formula	symmetry	case	method	result
Ta3Ni	Pm-3n, No. 223	-	SevenNet-0 (machine-learned potential)	isotropic shear modulus μ (Hill approximation) 43.24 GPa; Young's modulus (Voigt–Reuss–Hill average) 121.0 GPa; elastic tensor component C11 286.7 GPa; elastic tensor component C12 155.2 GPa; elastic tensor component C44 32.47 GPa; ν_VRH 0.399
Ta3NbMo2	I4/mmm	I4/mmm order with 67% unlike pairs	GGA-PBEsol	ΔHf -0.12 eV atom⁻¹